Crystal & Space group & Case & observed & Functional & Result \\
\hline
Ba4HfTi3O12 & R3m, rhombohedral & spin-restricted & - & HSE06 & density 6.61 g/cm³ \\
Nd2Zn15Ge2 & R-3m, rhombohedral & - & - & r²SCAN & density 7.57 g/cm³; energy above competing phases 74 meV/atom; states at Fermi level 0.23 per eV per atom \\
Pr12Ni6Cd & Im-3, cubic & - & - & r²SCAN+rVV10 & density 7.07 g/cm³; energy above competing phases -5 meV/atom; states at Fermi level 0.82 per eV per atom \\
Ti4Zn3Ga & Pmmm & - & - & PBEsol & density 6.37 g/cm³; energy above competing phases 0 meV/atom; states at Fermi level 1.02 per eV per atom \\
Be2C (beryllium carbide) & Fm-3m, cubic & - & density 2.42 g/cm³, cohesive energy 5.12 eV per atom (cubic, atomization energy from thermochemical data at 298 K) & r²SCAN & density 2.47 g/cm³; energy above competing phases -289 meV/atom; cohesive energy 5.36 eV/atom \\
Rh7Pt3 & C2/m & - & - & r²SCAN & density 15.28 g/cm³; energy above competing phases 4 meV/atom; cohesive energy 5.51 eV/atom; states at Fermi level 1.51 per eV per atom \\
LaRhPdGe2 & P4/nmm & - & - & r²SCAN & density 8.63 g/cm³; energy above competing phases 1 meV/atom; cohesive energy 5.17 eV/atom; states at Fermi level 0.40 per eV per atom \\
CaIn2S4 (calcium indium sulfide) & Pnma, orthorhombic & - & CaIn2S4 (spinel, Fd-3m): density 4.198 g/cm³ (X-ray density) & r²SCAN+rVV10 & density 4.41 g/cm³; energy above competing phases -4 meV/atom; cohesive energy 4.10 eV/atom \\
W11Ru4 & P42/mnm, tetragonal & - & - & r²SCAN & density 17.44 g/cm³; energy above competing phases 101 meV/atom; cohesive energy 7.44 eV/atom; states at Fermi level 0.78 per eV per atom \\
MgCdTe2 & P-4m2, tetragonal & - & - & r²SCAN+rVV10 & density 4.79 g/cm³; energy above competing phases 3 meV/atom; cohesive energy 2.81 eV/atom \\
Ag16HfSn7Te16Se8 & Pm, monoclinic & - & - & r²SCAN+rVV10 & density 6.06 g/cm³; energy above competing phases 89 meV/atom; cohesive energy 3.18 eV/atom \\
In5Ge & Cmmm & - & - & r²SCAN & density 7.03 g/cm³; cohesive energy 2.54 eV/atom; states at Fermi level 0.44 per eV per atom \\
Zr27BC27 & P3m1, trigonal & spin-restricted & - & r²SCAN & density 6.51 g/cm³; cohesive energy 7.58 eV/atom; states at Fermi level 0.17 per eV per atom \\
Bi14PdBr16 & P-1, triclinic & - & - & r²SCAN+rVV10 & density 6.70 g/cm³; energy above competing phases 17 meV/atom; cohesive energy 2.62 eV/atom \\
Ba2DyCu2CoO7 & Pmmm, orthorhombic & - & - & r²SCAN & density 7.04 g/cm³; energy above competing phases 32 meV/atom; states at Fermi level 0.17 per eV per atom \\
Nb3GaSi & Pmc21, orthorhombic & - & - & r²SCAN & density 7.67 g/cm³; energy above competing phases 6 meV/atom; cohesive energy 5.97 eV/atom; states at Fermi level 0.31 per eV per atom \\
La4Sc4CO10 & C2/m, monoclinic & - & - & r²SCAN & density 5.65 g/cm³; cohesive energy 6.89 eV/atom \\
RuSbS & P21/c & - & density 7.76 g/cm³ (arsenopyrite type, 298 K, X-ray density) & r²SCAN & density 7.63 g/cm³; energy above competing phases -40 meV/atom; cohesive energy 4.47 eV/atom \\
Ba3Nb4O12 & Im-3m & - & - & HSE06 & density 6.18 g/cm³; energy above competing phases 25 meV/atom \\
Ti5Si3C & P63/mcm, hexagonal & - & - & r²SCAN & density 4.50 g/cm³; energy above competing phases -9 meV/atom; cohesive energy 5.88 eV/atom; states at Fermi level 0.57 per eV per atom \\
ZrCuSiAs-type LaZnAsO & - & - & - & r²SCAN & density 6.43 g/cm³; energy above competing phases -130 meV/atom; cohesive energy 4.86 eV/atom \\
Mg6Al7 & R-3m, rhombohedral & - & - & r²SCAN & density 2.24 g/cm³; energy above competing phases 4 meV/atom; cohesive energy 2.73 eV/atom; states at Fermi level 0.37 per eV per atom \\
TmTe5 & Cmcm & - & - & r²SCAN+rVV10 & density 6.36 g/cm³; energy above competing phases 78 meV/atom; states at Fermi level 0.27 per eV per atom \\
KAu2Sn & Pnma, orthorhombic & - & - & r²SCAN & density 8.87 g/cm³; energy above competing phases 26 meV/atom; cohesive energy 3.06 eV/atom; states at Fermi level 0.19 per eV per atom \\
spinel Y2MgTe4 & - & - & - & r²SCAN+rVV10 & density 4.86 g/cm³; energy above competing phases 12 meV/atom; cohesive energy 4.42 eV/atom \\
Cd32AsTe31 & P-43m, cubic & spin-restricted & - & r²SCAN+rVV10 & density 5.76 g/cm³; cohesive energy 2.40 eV/atom; states at Fermi level 0.196 per eV per atom \\
Ac3Ag3Bi4 & I-43d, cubic & - & - & r²SCAN & density 10.12 g/cm³; energy above competing phases 24 meV/atom; cohesive energy 3.59 eV/atom \\
Cd4ZnTe5 & R3m, rhombohedral & - & - & r²SCAN & density 5.66 g/cm³; energy above competing phases 13 meV/atom; cohesive energy 2.26 eV/atom \\
chalcopyrite BeGeP2 & - & spin-restricted & - & r²SCAN & density 3.41 g/cm³; cohesive energy 3.95 eV/atom \\
AgZr15O32 & P1, triclinic & - & - & r²SCAN & density 6.00 g/cm³; energy above competing phases 71 meV/atom; cohesive energy 7.18 eV/atom \\
Y8CN3 & R-3m, rhombohedral & - & - & r²SCAN+rVV10 & density 4.95 g/cm³; energy above competing phases 52 meV/atom; cohesive energy 5.81 eV/atom; states at Fermi level 0.51 per eV per atom \\
A15 Ti3Ir & - & - & - & r²SCAN & density 8.90 g/cm³; energy above competing phases -30 meV/atom; cohesive energy 5.89 eV/atom; states at Fermi level 0.94 per eV per atom \\